Calculated properties

We ran CCSD(T) with a fixed core hole on r2SCAN+rVV10 geometries on a C atom (bonded to 3 H and C; one of 3 alike) of gaseous (tert-butyl)phosphine (PH2(tBu)) (one molecule in free space) and found that its C 1s core-level shift with respect to C bound to 4 H atoms in gaseous CH4 is -0.28 eV.

We ran PW6B95-D3(BJ)//ωB97X-D3(BJ) on the reactant-side complex in the gas-phase protolytic ligand exchange Ga(CH3)3 + CH3CH(CH3)OH → Ga(CH3CH(CH3)O)(CH3)2 + CH4 (spin-zero state) (remark: not checked against measurements) and found that its ΔH(298 K) relative to separated reactants is -50.9 kJ/mol.

We ran r2SCAN with half a core hole on an O atom (neighbours Ga at 1.84 Å (which has 4 O), Ga at 1.84 Å (4 O), Zn at 2.06 Å (4 O); 2.35 Å from the defect) at an O vacancy (charge +2; the missing O was bonded to 3 Ga and 1 Zn; nearest metals Zn at 2.3 Å, Ga at 2.4 Å, Ga at 2.5 Å, Ga at 2.6 Å and Ga at 3.2 Å) in amorphous oxide of Ga and Zn in the atomic ratio 5:1 (broadened by 1 eV, energy scale aligned to the experimental peak of ZnO) (remark: not checked against measurements; a learned potential made the glass; includes a lasting rearrangement of the glass) and found that its X-ray absorption cross-section σ at O K-edge peak 1 of 3 is 1.01 Mb, its O K-edge absorption cross section at the 2nd of 3 peaks is 1.45 Mb and its O K-edge XAS peak height (absolute cross section, 3rd of 3 peaks) is 0.50 Mb.

We ran PBEsol on rescaled r2SCAN geometries on a freestanding 0.69-nm-thick (010)-oriented thin film of orthorhombic PdSi (Pnma, no. 62) (4-monolayer film, J ∥ [001], 300 K) (remark: not checked against measurements) and found that its ballistic-limit G/W (chemical potential shift Δμ = -0.2 eV) is 3.07 G₀/nm, its ballistic-limit G/W (chemical potential shift Δμ = -0.1 eV) is 3.44 G₀/nm, its ballistic-limit G/W (chemical potential shift Δμ = +0.1 eV) is 3.41 G₀/nm and its ballistic-limit G/W (chemical potential shift Δμ = +0.2 eV) is 3.60 G₀/nm.

We ran r2SCAN meta-GGA on layered hexagonal (held flat) Al0.67Sc0.33N with Y on 16.7% of the cation sites (clamped to the wurtzite phase's (0001) plane at +3% biaxial strain, one quasi-random Al24Sc16Y8N48 cell) (remark: the same calculation in HSE06 missed its lab check) and found that its theoretical electronic band gap (counting any defect levels) is 1.39 eV.

We ran HSE06 hybrid DFT on substitutional Bi on the La site (Bi_La) in hexagonal La2O3 (P-3m1, no. 164) (overall spin moment 0 μB when the defect charge is +2, 1 μB when it is +1) (remark: one charge is never the lowest (negative U); one vibration describes it poorly; the host also self-traps holes; such barriers missed their lab check, and real ones can be far lower) and found that its classical h⁺ capture barrier (CCD curve crossing, q_initial = +1) is 0.00 eV and its Marcus barrier height for hole trapping at the defect with charge +1 is 0.01 eV.

We ran RPBE on r2SCAN geometries on substitutional Ru on the Mo site (Ru_Mo) in cubic AlMo3 (Pm-3n, no. 223) (chemical potentials bounded by the elemental phases or spontaneous vacancy formation, competing compounds not considered) (remark: not checked against measurements) and found that its dissolution energy of Ru from bulk Ru (Mo-rich) is 0.13 eV and its dissolution energy of Ru from bulk Ru (Al-rich) is -0.17 eV.

We ran ωB97M-V//r2SCAN+rVV10 with a CCSD(T) cluster correction on the reaction Ge2H6(g) + H* → GeH3* + GeH4(g) (exchange with a surface group; the molecule's Ge atom gives one of its own H atoms to the leaving group, and takes the surface's) at a surface Sn atom next to Ge on Ge(001)-(2×1)-H surface (A = 2.56 nm² per surface cell) (remark: not checked against measurements; a lower path may exist; the path's product lies well above the lowest) and found that its ΔE‡_rev (adsorbed products) is 0.73 eV.